| Formula | Symmetry | Case | Functional | Remark | Result |
|---|---|---|---|---|---|
| cubic antiperovskite K3OI | - | - | r2SCAN+rVV10 with HSE06 band edges | only lower bounds | p-type Fermi-level pinning energy relative to the valence band maximum -0.38 eV; n-type doping limit below the CBM -0.38 eV |
| HfO2 | Pca2_1 | vacancy–Si complex (v_{Hf}–Si_{Hf}) | HSE | Si_Hf–v_Hf(-4) may not be converged | total magnetic moment in charge state -4 0 Bohr magnetons |
| Zn4Ba3Si2 | C2/m | (100) facet, Ba-terminated, with Zn and Si beneath | r²SCAN | - | E_vac − EF 2.3 eV |
| EuCsS2 | R-3m | (0001) facet, terminated by half a plane of Cs, with S beneath | r2SCAN+rVV10 | - | average surface stress (fxx + fyy)/2 (positive in tension) 0.1 N/m |